* Ba1 Sn1 Zn1 [P6_3/mmc]: r2SCAN meta-GGA 450 nm reflectance 39 %, 550 nm reflectance 37 %, 633 nm reflectance 50 %, 650 nm reflectance 51 %
* Ba1 Ga2 O4 [C2]: r2SCAN meta-GGA shear elastic modulus 10.0 GPa, Young's modulus (Y) 28.4 GPa, Poisson coefficient 0.42, density ρ 4.65 g/cm³, B 46.3 GPa, Ranganathan–Ostoja-Starzewski anisotropy index 27
* MgSc2HfO6 [R3]: r2SCAN meta-GGA energy above hull (E_hull) 49 meV atom⁻¹, cohesive energy (E_coh) 6.93 eV atom⁻¹, density ρ 5.58 g/cm³, formation energy per atom including spin-orbit coupling -3.614 eV atom⁻¹
* La2 O1 Se2 [Cmc2_1]: r2SCAN+rVV10 ΔHf -2.85 eV atom⁻¹
* C7H15NO4 [P2_1]: r2SCAN+rVV10 C 2p orbital occupancy per atom 2.8, C 2p-band center vs. VBM (occupied states) -4.74 eV, H 1s orbital occupancy per atom 0.6, H 1s-band center vs. VBM (occupied states) -5.18 eV, O 2p orbital occupancy per atom 4.8, O 2p-band center vs. VBM (occupied states) -2.62 eV
* Na3TlCl4 [Pmmm]: HSE06 hybrid DFT calculated electronic band gap 3.70 eV
* C4H4N4O8 [P-1]: HSE06 hybrid DFT calculated minimum direct band gap 5.29 eV, calculated band-gap energy (incl. SOC) 5.26 eV
* Au5 Cu1 Mg2 [Pbam]: r2SCAN meta-GGA Cu-3d N(EF) per eV per Cu atom 0.13, Au-5d N(EF) per eV per Au atom 0.080
* Ca1 K2 O6 Te2 [R-3m]: r2SCAN meta-GGA K 3p orbital occupancy per atom 6.0, K 3p-band center vs. VBM (occupied states) -11.92 eV, Te 5s orbital occupancy per atom 1.2, Te 5s-band center vs. VBM (occupied states) -7.82 eV, Te 5p orbital occupancy per atom 2.0, Te 5p-band center vs. VBM (occupied states) -3.76 eV
* B2 C3 Tb2 [Cmmm]: r2SCAN meta-GGA interband ε2 at 3 eV 12, interband ε2 at 5 eV 6.1
* C4 Co3 O12 Pb1 [R32]: r2SCAN+U atomic volume 10.7 Å3/atom
* Au1 K1 O2 [Cmcm]: r2SCAN meta-GGA me*[001] 0.60 m0, conduction-band effective mass along b 1.8 m0, effective mass of electrons along the crystallographic a axis 4.3 m0
* ordered CaZr0.5Ti0.5SiO5 [P-1]: r2SCAN meta-GGA second-order elastic constant C24 24.5 GPa, second-order elastic constant C25 14.0 GPa, second-order elastic constant C26 -25.0 GPa, second-order elastic constant C34 -11.4 GPa, second-order elastic constant C35 2.2 GPa, second-order elastic constant C36 -5.1 GPa
* In3 Te1 [Imma]: HSE06 hybrid DFT calculated band-gap energy (incl. SOC) 0.00 eV
* Ge1 Sn1 Sr2 Te5 [Cmc2_1], 119Sn Mössbauer spectroscopy: r2SCAN+rVV10 tin isomer shift referenced to SnO2 or CaSnO3 3.28 mm/s, Mössbauer quadrupole splitting of tin 0.44 mm/s, zz component of the Sn electric-field-gradient tensor in its principal axis system -5.21 ×10²¹ V/m², quadrupole asymmetry parameter for tin 0.22
* Al1 Sb1 Se5 Sr2 [Cmc2_1]: r2SCAN+rVV10 effective mass of electrons along the crystallographic a axis 0.20 m0, conduction-band effective mass along b 3.9 m0, me*[001] 5.1 m0